Calculated properties

When the reaction N-AlH2(NMe3)* + NH3 → N-AlH(NH2)(NMe3)* + H2 (co-reactant's ligand exchange; following N-H* + AlH3(NMe3) → N-AlH2(NMe3)* + H2; the grafted Al is bonded to one N and two NH2 of the surface) on (101̄0)-oriented AlN functionalized with a single NH₂ at every surface Al site and a single H at every surface N site (0.93 nm² supercell) is calculated with r2SCAN+rVV10 (remark: other bonds change too), the zero-point correction to the reaction energy (from the separated reactants to the separated products) is -0.16 eV. We ran r2SCAN+rVV10 on the etch step (*Ge)3GeH + Cl2(g) → (*Ge)2GeHCl + *GeCl (Cl2 breaking the Ge-Ge back bond) on H-terminated Ge(111) (one H per surface Ge atom) (1.25 nm² surface cell) (remark: a ligand bridges two atoms, which the equation doesn't show; other bonds change too) and found that its zero-point correction to the reaction energy (from the separated reactants to the product) is 0.02 eV. When the etch step (*Ge)(*Si)(*SiH)GeH + H(g) → (*Si)(*SiH)GeH2 + *Ge• (H• breaking the Ge-Ge back bond) on H-covered Si₀.₅Ge₀.₅(100) surface (2×1, 1 H on each dimer atom) (at a site with one Ge that starts bonded to H at 1.54, Si at 2.40, Si at 2.46 and Ge at 2.44 Å, whose 2.44 Å bond breaks, 1.22 nm² cell) is calculated with r2SCAN+rVV10 (remark: one random arrangement of the alloy), the zero-point correction to the reaction energy (from the separated reactants to the product) is 0.19 eV. When the etch step COF2(g) → COF (on 1 Cu and 1 O) + F (on 2 Cu), with the surface's Cu-Cu formed, and Cu-Cu, Cu-Cu, Cu-O and Cu-O parted (COF2 breaking its C-F bond) on bare Cu2O(111) (1.24 nm² cell) is calculated with r2SCAN+rVV10 (remark: the reference surface relaxed to a lower form; the surface is metastable, as it has a lower form), the zero-point correction to the reaction energy (from the separated reactants to the product) is 0.02 eV. We ran r2SCAN+rVV10 on the etch step *PdCl + *Cl → PdCl2(g) (the Pd is an adatom, and takes Cl from the terrace) on Pd(111) with a terrace Cl density of 1.0 per nm² (1.05 nm² surface cell) (remark: r2SCAN+rVV10's magnetism here may be an artefact; the open-shell product is less sure) and found that its zero-point correction to the reaction energy (to the separated products) is -0.03 eV. We ran r2SCAN+rVV10 on the etch step *AsH2 + *AsH → *As + AsH3(g) (AsH3 forming from AsH2 and a neighbouring AsH; once the site has reacted with 3 HBr) on (110) face of GaAs with no preadsorbed species (1.35 nm² surface cell) (remark: the initial surface may have a lower form; the product's form varies between like surfaces) and found that its zero-point correction to the reaction energy (to the separated products) is -0.04 eV. We ran r2SCAN+rVV10 on the etch step (*Cl)(*SbH)GaCl2 → the surface without it + GaCl3(g) (GaCl3 leaving; once the site has reacted with 3 HCl) on (110)-oriented GaSb with a clean surface (1.58 nm² surface cell) and found that its zero-point correction to the reaction energy (to the separated products) is -0.03 eV. When the reaction Y-O + HCl → Y-Cl + H-O of one molecule with one Y-O bond in a-Y₂O₃ (for one 2.23 Å bond chosen as representative, with 6 O around the Y under attack and 4 Y around the leaving O, at 104°, 110° and 115° to the bond) is calculated with r2SCAN+rVV10 (remark: a learned potential made the glass; other bonds change too; the molecule falls apart with no barrier; the attacked bond doesn't fully break; counted from a lower form of the glass), the zero-point correction to the reaction energy (from the free gas and the empty glass) is 0.15 eV. When the reaction La-O + H2O → La-OH + H-O of one molecule with one La-O bond in amorphous La2O3 (at one 2.34 Å bond picked as typical, with the attacked La bonded to 7 O, and the leaving O to 4 La at angles of 96°, 102° and 102° to the bond) is calculated with r2SCAN+rVV10 (remark: a learned potential made the glass; other bonds change too; the attacked bond doesn't fully break; the search may have missed a lower form), the zero-point correction to the reaction energy (from the free gas and the empty glass) is 0.10 eV. When the etch step (*Si)(*SiH)SiCl2 + Cl(g) → (*SiH)SiCl3 + *Si• (Cl• breaking the Si-Si back bond; once the site has reacted with 1 HCl) on Si(110), with one H on each top Si atom (1.25 nm² cell) is calculated with r2SCAN+rVV10 (remark: other bonds change too; without the halogen atom's spin-orbit coupling), the zero-point correction to the reaction energy (from the separated reactants to the product) is 0.04 eV. When the reaction Al-O + HCl → Al-Cl + H-O of one molecule with one Al-O bond in a-HfAl₂O₅ (one site chosen for a low-lying TS, bond length 1.99 Å, attacked Al neighbors: 5 O, leaving O neighbors: 2 Al + 1 Hf, angles to the bond: 86°, 130°) is calculated with r2SCAN+rVV10 (remark: a learned potential made the glass; other bonds change too; the molecule falls apart with no barrier), the zero-point correction to the reaction energy (from the free gas and the empty glass) is 0.18 eV. When the etch step *TiBr + HBr(g) → *TiBr-Br + H (on 1 O) (HBr splitting its H-Br bond; once the site has reacted with 1 HBr) on bare tetragonal SrTiO3(001), TiO2-ended (1.21 nm² cell) is calculated with r2SCAN+rVV10 (remark: other bonds change too), the zero-point correction to the reaction energy (from the separated reactants to the product) is 0.16 eV. When the reaction Sn-O + HF → Sn-F + H-O of one molecule with one Sn-O bond in a-ZnSnO₃ (one site chosen for a low-lying TS, bond length 2 Å, attacked Sn neighbors: 5 O, leaving O neighbors: 2 Sn + 1 Zn, angles to the bond: 126°, 132°) is calculated with r2SCAN+rVV10 (remark: a learned potential made the glass; the molecule falls apart with no barrier; the attacked bond doesn't fully break), the zero-point correction to the reaction energy (from the free gas and the empty glass) is 0.11 eV. We ran r2SCAN+rVV10 on the etch step *OH + *OH → *O + H2O(g) (H2O forming from OH and a neighbouring OH; once the site has reacted with 2 HF) on bare m-HfO₂(1̄11) surface (1.31 nm² surface cell) (remark: other bonds change too; the initial surface may have a lower form; the reference surface relaxed to a lower form) and found that its zero-point correction to the reaction energy (to the separated products) is -0.12 eV. When the reaction Si-O + CH3OH → Si-OCH3 + H-O of one molecule with one Si-O bond in a-HfSiO₄ (one site chosen for a low-lying TS, bond length 1.62 Å, attacked Si neighbors: 4 O, leaving O neighbors: 1 Si + 2 Hf, angles to the bond: 93°, 171°) is calculated with r2SCAN+rVV10 (remark: a learned potential made the glass; other bonds change too; the attacked bond doesn't fully break), the zero-point correction to the reaction energy (from the free gas and the empty glass) is 0.08 eV. When the reaction Cl(g) + H* → HCl(g) (abstraction by a radical) at a surface Sn atom next to Ge on H-covered Ge(001)-2×1 (2.56 nm² surface cell) is calculated with r2SCAN+rVV10, the zero-point correction to the reaction energy (from the separated reactants to the separated products) is 0.01 eV. We ran r2SCAN+rVV10 on the reaction AlMe3 → AlMe2* + Me* (dissociative adsorption) on O-precovered W(110) (0.5 ML, 3-fold hollows, 2×1 overlayer) (1.13 nm² surface cell) and found that its zero-point correction to the reaction energy (from the separated reactants to the product) is 0.08 eV. We ran r2SCAN+rVV10 on the reaction O-H* + Zr(NMe2)4 → O-Zr(NMe2)3* + HNMe2 (first ligand exchange) on amorphous SiO2 with 4.1 OH per nm² (1.45 nm² cell) (remark: one patch of a glass that a learned potential made; other bonds change too) and found that its zero-point correction to the reaction energy (from the separated reactants to the separated products) is 0.04 eV. When the reaction H2(g) + Cl* → H* + HCl(g) (exchange with a surface group; the molecule's H atom bonds to the surface group's Cl atom, and the rest of the molecule stays on the surface) at a surface In atom on otherwise clean InP(111)A 2×2 surface (co-adsorbed H on an adjacent P, slab supercell with 1.80 nm² surface area per side) is calculated with r2SCAN+rVV10, the zero-point correction to the reaction energy (from the separated reactants to the separated products) is 0.05 eV. When the reaction B-N + H2S → B-SH + H-N of one molecule with one B-N bond in amorphous sp² network of BN (one representative bond, d(B–N) = 1.51 Å, forming ∠B–N–B = 102° and 125°, attacked B bound to 3 N, leaving N to 3 B) is calculated with r2SCAN+rVV10 (remark: the glass is a bond-switching model; other bonds change too), the zero-point correction to the reaction energy (from the free gas and the empty glass) is 0.22 eV. We ran r2SCAN+rVV10 on the ligand transfer O* + PF5 → O-PF4* + F*, which hands F to a top Mg atom (originally bonded to 5 O) on (100)-oriented MgO with a clean surface (1.41 nm² surface cell) (remark: includes a rearrangement of the surface) and found that its zero-point correction to the reaction energy (from the separated reactants to the product) is 0.02 eV. We ran r2SCAN+rVV10 on the etch step (*N)3Si(OH) + H2O(g) + H2O(g) → (*N)2Si(OH)2 + *NH + H2O(g) (H2O breaking the Si-N back bond, with a second H2O as the proton's relay) on Si₃N₄ (amorphous, surface NH₂: 4.3 nm⁻², surface NH: 4.3 nm⁻²) (at the Si atom initially bonded to one O (1.65 Å) and three N (1.73, 1.78, 1.79 Å), 1.78 Å bond cleaved, 1.16 nm² surface cell) (remark: its edge-sharing tetrahedra may be unusually reactive; one patch of a glass that a learned potential made; one site of one small amorphous model; the surface is metastable, as it has a lower form) and found that its zero-point correction to the reaction energy (from the separated reactants to the separated products) is 0.16 eV. When the reaction O-H* + O-Zr(NMe2)3* → (O)2Zr(NMe2)2* + HNMe2 (later ligand exchange; following O-H* + Zr(NMe2)4 → O-Zr(NMe2)3* + HNMe2; the grafted Zr is bonded to two O and one OH of the surface) on amorphous Ta₂O₅ with 4.7 OH/nm² (1.27 nm² surface cell) is calculated with r2SCAN+rVV10 (remark: one patch of a glass that a learned potential made; the proton has already passed before the step; the starting fragment isn't quite the equation's), the zero-point correction to the reaction energy (to the separated products) is -0.09 eV. We ran r2SCAN+rVV10 on the reaction Ca-O + H2 → Ca-H + H-O of one molecule with one Ca-O bond in a-CaMgSi₂O₆ (one 2.47 Å bond taken as typical, Ca (attacked, 5 O neighbours) and O (leaving, 1 Si, 2 Mg and 1 Ca neighbours at 92°, 97° and 117° to the bond)) (remark: a learned potential made the glass; other bonds change too; includes a lasting rearrangement of the glass) and found that its zero-point correction to the reaction energy (from the free gas and the empty glass) is 0.20 eV.